Calculated properties

We ran RPBE ΔSCF on r2SCAN+rVV10 geometries on an Al atom (in AlCl2; bonded to 2 Cl, and to 2 Si of the surface) of reacted AlMeCl2 (split into AlCl2 (on Ni and Si) and CH3 (on Si)) on bare NiSi(010), in the setting Pnma, whose b is the shortest axis (coverage 0.89 per nm²) (remark: not checked against measurements; the thin slab distorts; the surface is metastable, as it has a lower form; other products may be lower) and found that its core-level Al 2p3/2 binding-energy shift (relative to Al bonded to C and 2 Cl in gaseous AlMeCl2, after adding the adsorbate-free surface's work function) is -3.74 eV.

We ran r²SCAN on an O atom (bonded to 1 In, 1 Ga and 1 Zn; 3.22 Å from the defect) at an O vacancy (charge +2; the missing O was bonded to 3 In and 1 Ga; nearest metals In at 2.2 Å, In at 2.4 Å, Ga at 2.6 Å, In at 2.8 Å and In at 3.8 Å) in amorphous In-Ga-Zn oxide (In:Ga:Zn = 4:1:1) (remark: not checked against measurements; a learned potential made the glass; without the cell's charged background, about 0.2 eV higher per unit of positive charge; with the core hole its sign may differ) and found that its initial-state ΔBE(O 1s) vs. the O mean in the defect-free film is 0.63 eV and its defect-induced initial-state shift in the O 1s binding energy of the same atom is 0.33 eV.

We ran r2SCAN-D4/SMD//B3LYP-D4 on the cleavage of the Si–Ge bond by aqueous OH⁻ in the SiF₃-GeH₃ cluster model of SiGe (3 further explicit waters, etchant at 1 mol/L, associative path) (remark: this method missed its lab check; no saddle was found, so a constrained structure stands in for it) and found that its G(TS1) − G(separated reactants) for Si–O formation at 25 °C is 38.2 kJ mol⁻¹ and its ΔG(TS4) vs. separated reactants (Si-O formation, 25 °C) is -33.8 kJ mol⁻¹.

When the (111) ISF in ZnS in F4̄3m (under 3% compressive strain along the plane's normal, counting the work against that constant stress) is calculated with LDA on r2SCAN geometries, the electron potential-energy step across the fault, towards the cation face is 0.014 eV.

We ran HSE06 ΔSCF on r2SCAN geometries on a P–Ga defect pair (P_N–Gaᵢ) in wurtzite GaN (charge +1, atom: N with 5 Ga at 1.99 to 2.18 Å, 2.2 Å from the defect) (remark: such values missed their lab check) and found that its ΔEB(N 1s) relative to the perfect crystal is 0.76 eV.

We ran rev-vdW-DF2//r2SCAN+rVV10 on GeH₄ on α-cristobalite SiO₂(101) with 4.9 Si-CH₃/nm² (coverage 0.61 per nm², intact) (remark: not checked against measurements) and found that its Ead (negative values indicate attraction to the surface) is -0.15 eV.

We ran DD-PBE0 on HSE06 geometries on a Co interstitial (Coᵢ) in monoclinic HfO₂ (charge +3, spin 1, about Ci symmetry, nucleus: Hf with 7 O at 2.03 to 2.24 Å, 3.0 Å from the atom with the most spin, mean of 2 alike) and found that its net spin within the atom's Voronoi cell is 0.001 electrons.

We ran RPBE on interstitial N segregated to the (114)[11̄0] STGB of C11b-structured MoSi₂ (one solute atom per 0.81 nm²) (remark: not checked against measurements; the fracture surfaces are metastable) and found that its Rice-Wang embrittlement energy per solute atom, signed negative for embrittlers and positive for cohesion enhancers, solute at its lowest-energy site on either fracture surface is -1.69 eV.

When the Ni-O pair (Ni on Cu's site and interstitial O) in Cu in Fm-3m (108-site supercell, 1.87 Å apart, sharing 4 host neighbours, O beside 5 Cu) is calculated with r²SCAN, the change in relaxation volume upon pair formation is -0.3 Å³, the maximum host-atom displacement is 0.18 Å, the Bader charge on Ni is 0.15 e, the nearest Ni–Cu separation is 2.45 Å, the off-center displacement of Ni is 0.14 Å and the Bader charge on O is -1.13 e.

When Ce replacing Ge in rutile GeO2 in P4_2/mnm is calculated with DD-RSH-CAM (remark: not checked against measurements), the highest stable charge state is 1 e and the lowest value of q among the stable charge states is 0.00 e.

When a 4-layer stack of BN in Ab Bc Ab Bc stacking (sites lettered from the bottom, anions in capitals, in an applied vertical field D/ε0, positive upward, atoms held fixed, steps are vacuum above minus below, without the applied field's own drop) is calculated with rev-vdW-DF2 (remark: not checked against measurements), the dipole potential step at E_ext = 2 V/nm is 1808.4 mV.

When the reaction [C5H14NSi]* + SiH2I2 → I* + [C5H14NSi]SiH2I* at a full inhibitor layer of (dimethylamino)trimethylsilane (bound by SiMe3(NMe2) → SiC5H14N* + ½ H2; 2.0 per nm²) on clean W(110) surface (1.48 nm² cell, gas at 10 Pa) is calculated with transition-state theory on optB88-vdW//r2SCAN+rVV10 (remark: not checked against measurements; with estimated vibrations), the Arrhenius activation energy of the surface reaction starting from the adsorbed state at 400 °C is 0.74 eV, the log10 of the rate constant from the adsorbed state in s⁻¹ at 400 °C is 7.3 and the lg of the reactive collision probability at the surface at 400 °C is -6.4.

We ran harmonic transition-state theory on rev-vdW-DF2 on the NH* + O* → OH* + N* step on the Al-terminated (110) facet of Al₃Ta (remark: this method missed its lab check on barriers) and found that its log10(kf/s⁻¹) at 200 °C, per site at unit coverages is 2.0, its log10(kf/s⁻¹) at 300 °C, per site at unit coverages is 3.9, its log10(kf/s⁻¹) at 400 °C, per site at unit coverages is 5.3 and its base-10 logarithm of the per-site reverse rate constant in s⁻¹ at 300 °C and unit coverages is 12.3.

We ran PBE0-D3(BJ)/SMD//B3LYP-D4 with 12 explicit outer waters on the reaction [In(C₂H₃N₃)(H₂O)₅]³⁺ + C₂H₃N₃ ⇌ [In(C₂H₃N₃)₂(H₂O)₄]³⁺ + H₂O in aqueous solution (ligand, in any protonation state: 1,2,4-triazole) (remark: the same calculation in ωB97M-V/SMD missed its lab check; the method's mean absolute error on like measurements is 2.2 log units; a structure keeps a stray imaginary mode) and found that its base-10 logarithm of the binding constant K at 25 °C is 0.9.

When the Hf adatom on the Al-terminated (112) surface of tetragonal Al₃Hf (Strukturbericht D0_22) (top atoms shifted to the lowest form found in the cut's own cell) is calculated with RPBE (remark: not checked against measurements; its lowest form is Hf on Al's site plus Al adatom; uses lower magnetic states in which it wasn't relaxed), the ΔEf^eff vs. stoichiometric bulk at 300 °C is 1.45 eV.

We ran ωB97X-D3(BJ) on gaseous GeMe2⁻ (doublet, anion of: dimethylgermanium) and found that its Hirshfeld atomic charge of Ge is -0.38 e, its Hirshfeld charge per methyl ligand is -0.31 e, its Hirshfeld spin population on the Ge atom is 0.83 and its Hirshfeld spin population per CH3 ligand is 0.08.